First-principles data

With HSE06, we obtain for a film, in (110) orientation, of LaY3In2 (thickness ≈ 9 Å, indexed as {10-10} in the underlying hexagonal cell, Ga substituted for the outermost In) a computed bandgap energy of 0.00 eV.
Calculations on a sheet of GaCl (space group C2/m) (3 layers) with HSE06+D3 yield a computed bandgap energy of 1.42 eV.
With HSE06, we obtain for the (100) surface plane of In5GaAs2Sb4 (space group C2) (13.4-Å-thick slab) a computed bandgap energy of 0.73 eV.
Calculations on the (001) surface plane of CdAs2 (space group P4_12_12) (10.3-Å-thick slab) with HISS yield a computed bandgap energy of 1.93 eV. Measurements on bulk CdAs2 (I4122) find a band gap of 1.0 eV (298 K).
Calculations on ordered BaSe0.5Te0.5 (space group Pmmn) with GW (G₀W₀@PBE) yield a computed bandgap energy of 2.58 eV.
Calculations on an isolated sheet of Cu2MoSe4 (space group I-42m) (thickness of 3 layers) with HSE06 yield a computed bandgap energy of 1.66 eV.
Calculations on the (100) surface of LiMgBN2 (space group I-4m2) (7.6 Å film) with revTPSS yield a computed bandgap energy of 2.71 eV.
With HSE06, we obtain for ordered Ba0.375Sr0.625S (space group Amm2) a computed bandgap energy of 2.84 eV.
Calculations on Tl5In3Zr2Te8 (space group P1) with SOGGA11 (remark: doubtful: the gap is so narrow that the bands may be crossed or inverted) yield a computed bandgap energy of 0.08 eV.
With HSE06, we obtain for the (010) surface of TiVO4 (space group P21/m) (7.3 Å film) a computed bandgap energy of 2.40 eV.
Calculations on the (001) surface plane of Ba2Pb (space group Pnma) (5.3-Å-thick slab) with SG4 yield a computed bandgap energy of 0.00 eV.
With WC, we obtain for the (101) surface of V4SiSb2 (space group I4/mcm) (8.4 Å film) a computed bandgap energy of 0.00 eV.
Calculations on Fe2Pd3Ni7 (space group Cmmm) with r²SCAN yield a computed bandgap energy of 0.00 eV.
With HSE06, we obtain for the (100) surface plane of SrCa4Au2 (space group P2_1/m) (7.6-Å-thick slab) a computed bandgap energy of 0.00 eV.
With HSE06, we obtain for the (100) surface of InGaTe3 (space group C2) (6.4 Å film) a computed bandgap energy of 1.19 eV.
Calculations on the (010) surface plane of YWN3 (space group Ama2) (14.5-Å-thick slab) with HSE06 yield a computed bandgap energy of 2.64 eV.